- tetragonal Sr8CoIrAu2 (I4/mmm, no. 139): BLYP electronic density of states near the Fermi level (within about 0.4 eV) 0.851 states/eV per atom
- tetragonal Mo2RuIr5Al4 (I4/mmm, no. 139), uniaxial strain ∥ [100]: +1.6%: DFT (PBEsol) electronic density of states near the Fermi level (within about 0.4 eV) 0.319 states/eV per atom, strain energy 3.905 meV atom⁻¹, stress along the uniaxial loading direction (positive for tension) 5.688 GPa
- orthorhombic Mn2GaSi (Immm, no. 71): HSE06 hybrid DFT electronic density of states near the Fermi level (within about 0.4 eV) 0.464 states/eV per atom, spin polarisation in the vicinity of the Fermi level -39.08 %, largest atomic spin magnetic moment 4.138 μB
- Ta2VIr3Rh3Zn3 (Imm2): r2SCAN meta-GGA electronic density of states near the Fermi level (within about 0.4 eV) 0.360 states/eV per atom, highest Gamma-point phonon wavenumber of the calculated cell 232.0 1/cm, enthalpy of mixing ΔH_mix from the I-4m2 end members TaIrRhZn and VIrRhZn 0.772 meV atom⁻¹